First-principles data

We ran r2SCAN on Cs3NbO4 (I-42m, tetragonal) and found that its calculated smallest valence-to-conduction band gap at the same k-point is 3.801 eV. When In6AlSb7 (R3m, rhombohedral) is calculated with SevenNet-0 (machine-learned potential), the lowest optical-branch frequency at the BZ center (negative for an imaginary mode) is 17.86 cm⁻¹. When WVSSe2Te (P3m1, trigonal) (on the lattice of WMoSSe2Te) is calculated with rev-vdW-DF2, the net magnetization is 0.13 μB/atom. When ZrNi4S4 (I-42m, tetragonal) is calculated with r2SCAN, the K_0 is 108 GPa. We ran SOGGA on Cu2MoBr6 (R-3, rhombohedral) and found that its density of electronic states g(E) within roughly 0.2 eV on either side of the Fermi level is 0.491 states/eV per atom, its spin polarization near the Fermi level is 99.29 % and its maximum local spin moment is 1.806 μ_B. When TaNbS5 (Immm, orthorhombic) is calculated with r2SCAN, the density of electronic states g(E) within roughly 0.4 eV on either side of the Fermi level is 0.472 states/eV per atom. When K2Ag2TiS4 (P2, monoclinic) (C222 order with 50% unlike pairs) is calculated with MACE-MPA-0 (machine-learned potential), the atomic volume is 25.0 Å^3/atom. We ran PBEsol on Ca4La4Sb3As (Amm2, orthorhombic) and found that its enthalpy of formation is -0.91 eV atom⁻¹.